First-principles data

Formula & System & Theory & Remark & Energy relative to the wurtzite phase [meV per formula unit] \\
\hline
ZnO in the flat-layer P6_3/mmc-type hexagonal structure (planarity imposed), with Li on 16.7% and Al on 16.7% of cation sites & no applied stress, one SQS realization with cell contents Zn$_{32}$Li$_8$Al$_8$O$_{48}$ & r2SCAN+rVV10 & not checked against measurements & 67.2 \\
zinc blende ZnO with Se on 8.33% of the anion sites & Zn$_{48}$O$_{44}$Se$_4$ supercell, zero stress & HSE06 on r2SCAN+rVV10 geometries & not checked against measurements & 25.9 \\
rock salt AlN with Be on 4.17% of the cation sites and Ge on 4.17% of the cation sites & stress-free, one quasi-random Al44Be2Ge2N48 cell & HSE06 on r2SCAN+rVV10 geometries & the same calculation in r2SCAN+rVV10 missed its lab check & 351.0 \\
AlN in the flat-layer P6_3/mmc-type hexagonal structure (planarity imposed), with Li on 4.17% and Ta on 4.17% of cation sites & no applied stress, one SQS realization with cell contents Al$_{44}$Li$_2$Ta$_2$N$_{48}$ & LDA & not checked against measurements & 117.0 \\
NaCl-type ZnO with Ga on 4.17% of cation sites, compensated by 2.08% cation-site vacancies & no applied stress, one SQS realization with cell contents Zn$_{45}$Ga$_2$O$_{48}$ & HSE06 on r2SCAN+rVV10 geometries & the same calculation in r2SCAN+rVV10 missed its lab check & 235.6 \\
Zn$_{0.67}$Mg$_{0.33}$O in the flat-layer P6_3/mmc-type hexagonal structure (planarity imposed), 16.7% of cation sites occupied by Sr & no applied stress, one SQS realization with cell contents Zn$_{24}$Mg$_{16}$Sr$_8$O$_{48}$ & r2SCAN & not checked against measurements & 72.3 \\
rock salt Al0.67Sc0.33N with Ti on 8.33% of the cation sites and C on 8.33% of the anion sites & stress-free, one quasi-random Al28Sc16Ti4C4N44 cell & r2SCAN+rVV10 & this method missed its lab check; sensitive to the k-mesh or electronic state & 64.4 \\
AlN in the flat-layer P6_3/mmc-type hexagonal structure (planarity imposed), with In on 8.33% and Lu on 8.33% of cation sites & no applied stress, one SQS realization with cell contents Al$_{40}$In$_4$Lu$_4$N$_{48}$ & HSE06 on r2SCAN+rVV10 geometries & not checked against measurements & 253.0 \\
rock salt AlN with Y on 8.33% of the cation sites & stress-free, one quasi-random Al44Y4N48 cell & LDA & the same calculation in r2SCAN+rVV10 missed its lab check & 202.9 \\
layered hexagonal (held flat) AlN with B on 16.7% of the cation sites and Lu on 16.7% of the cation sites & stress-free, one quasi-random Al32B8Lu8N48 cell & r2SCAN+rVV10 & not checked against measurements & 222.5 \\
ZB GaN containing 25% calcium and 12.5% niobium (cation basis) & no applied stress, one SQS realization with cell contents Ga$_{30}$Ca$_{12}$Nb$_6$N$_{48}$ & LDA & not checked against measurements & 37.0 \\
ZB AlN containing 12.5% calcium and 12.5% tin (cation basis) & no applied stress, one SQS realization with cell contents Al$_{36}$Ca$_6$Sn$_6$N$_{48}$ & LDA & not checked against measurements & 35.8 \\